Computed values

Crystal & Theory & Remark & Activation enthalpy at 298 K (from separated reactants, doublet path) [kJ/mol] \\
\hline
gas-phase abstraction MoH2Cp2 + CH3 → MoHCp2 + CH4 & r2SCAN-D4//ωB97X-D3(BJ) & the same calculation in ωB97M-V missed its lab check on activation energies & 0.6 \\